Computed values

| compound | method | remark | result |
|---|---|---|---|
| interface between C54 TiSi₂(111) and Si(001) | HSE06 | an idealized interface; the same calculation in r2SCAN failed its lab check | electron Schottky barrier height 0.49 eV; SBH for holes 0.66 eV |
| Cd₀.₉₃₇₅Mg₀.₀₆₂₅S/In₀.₇₅Ga₀.₂₅P heterojunction grown on Cd₀.₉₃₇₅Mg₀.₀₆₂₅S(110) | HSE06 + spin-orbit coupling | - | hole barrier from Cd₀.₉₃₇₅Mg₀.₀₆₂₅S into In₀.₇₅Ga₀.₂₅P -1.047 eV; calculated band gap Eg of Cd₀.₉₃₇₅Mg₀.₀₆₂₅S 2.231 eV; calculated band gap Eg of In₀.₇₅Ga₀.₂₅P 1.367 eV |
| Ta₃B₂(100) [P4/mbm] deposited on ZnTe(110) [F4̄3m] | r2SCAN+rVV10 | this method failed a lab check: work of separation | work of interfacial separation 2.14 J m⁻² |
| ZnV₂O₆(101̄) [C2/m] deposited on XeF₂(110) [I4/mmm] | r2SCAN+rVV10 | - | work of interfacial separation 0.28 J m⁻²; closest atomic contact across the interface 2.09 Å; potential step due to the interface dipole 0.69 eV |
| PdCoO₂(011̄2) [R3̄m] deposited on InAs(110) [F4̄3m] | r2SCAN+rVV10 | - | closest atomic contact across the interface 2.40 Å; potential step due to the interface dipole 0.19 eV |
| W2B on 6H-SiC(0001) | r2SCAN | - | γ_int 2.79 J m⁻² |
| Rb₂CaH₄(001) [I4/mmm] deposited on CuFeO₂(011̄2) [R3̄m] | r2SCAN+rVV10 | - | work of interfacial separation 0.59 J m⁻²; closest atomic contact across the interface 1.84 Å; potential step due to the interface dipole -2.79 eV |
| SiO₂(001) [I4̄2d] on RuSi(100) [P2₁3] | r2SCAN+rVV10 with HSE06 band edges | - | hole barrier from SiO₂ into RuSi -3.37 eV; electron barrier from RuSi into SiO₂ 3.76 eV |
| Tc3Nb on amorphous Al2O3 | r2SCAN | a learned potential made the glass; this method failed a lab check: effective work function on HfO₂ | effective work function (EWF) 4.057 eV |
| MoSe₂(0001) [P6₃/mmc] deposited on La₂Pd₂O₅(100) [P4₂/m] | r2SCAN+rVV10 | - | work of interfacial separation 0.45 J m⁻²; closest atomic contact across the interface 2.89 Å; potential step due to the interface dipole 0.32 eV |
| Ir2Si on Si(001), with segregated P | r2SCAN | - | γ_int -0.12 J m⁻² |
| Cu₂SnTe₃(101) [Imm2] deposited on CaAgAs(101̄0) [P6̄2m] | r2SCAN+rVV10 | - | closest atomic contact across the interface 2.36 Å; potential step due to the interface dipole 0.46 eV |